* lead metavanadate [No. 12]: HSEsol (remark: without LO-TO splitting) top zone-centre optical mode 1034 cm-1
* LaPdMnGe<sub>2</sub> [No. 119]: GGA-PBEsol polycrystalline transverse sound velocity 2.540 km/s, Θ<sub>D</sub> (elastic) 318.0 K